Crystal; System; Functional; Remark; Result
HfO2 on Si(001); "Si atom (bonded to 1 O at 1.77 Å, 2 Si at 2.42 to 2.43 Å and 1 Hf at 3.08 Å; 1.3 Å from the defect's centre; 0.1 Å into the Si from the interface) at an O vacancy (charge 0; 1.0 Å into the amorphous HfO2 from the interface) in a stack"; PBEsol ΔSCF on HSE06 geometries; "atoms' shifts narrowly missed their lab check; one small model of the interface; the frozen core made Si's shifts 12% too large in test molecules"; "ΔBE(Si 2p) vs. the interior mean of defect-free Si 0.76 eV; initial-state component of the Si 2p binding-energy shift, referenced to the average peak position inside the pristine silicon 0.60 eV; final-state component of the Si 2p CLS (vs. defect-free Si interior average) 0.16 eV"
metal-insulator-metal stack (amorphous SiO2, TaN(001) electrodes, O excess of 4.0 atoms/nm²); "Si atom (bonded to 3 O at 1.65 to 1.70 Å and 1 Si at 2.41 Å; 1.2 Å from the defect's centre; 5.1 Å into the amorphous SiO2 from the electrode's outer plane) at an O vacancy (3.9 Å into the amorphous SiO2 from the electrode's outer plane) in a stack"; PBEsol ΔSCF on r2SCAN geometries; "atoms' shifts narrowly missed their lab check; one small model of the interface; the frozen core made Si's shifts 12% too large in test molecules"; "Si 2p binding energy shift with respect to the same atom without the defect -0.82 eV; Si 2p core-level shift in the initial-state approximation, with respect to the same atom in the absence of the defect -0.15 eV; final-state contribution to the Si 2p core-level shift relative to the same atom without the defect -0.67 eV"